Calculated properties

PBEsol ΔSCF on r2SCAN+rVV10 geometries run on clean monoclinic HfO2(-111) slab, C atom (bonded to 3 H and C) of intact adsorbed BuSH, coverage 0.76 × 10¹⁴ cm⁻² (remark: its lab check passed, but had no case like this) finished: BE(C 1s) relative to E_vac of the surface prior to adsorption (single-line experimental calibration) = 289.76 eV